{"compound": "bare monoclinic HfO2(001)", "system": "surface O atom (bonded to 2 Hf, and to Ru of the adsorbate; level with the adsorbate-free surface's top heavy atom) beside intact adsorbed Ru(EtCp)2, coverage 0.95 per nm²", "method": "r²SCAN on r²SCAN+rVV10 geometries", "remark": "the surface is metastable, as it has a lower form; partly dissociated, with a bond stretched by over 18%; a bond of the surface opens", "Bader charge of O (ground state) [e]": -1.25, "Bader charge of O (with the core hole, counting its charge) [e]": -0.77}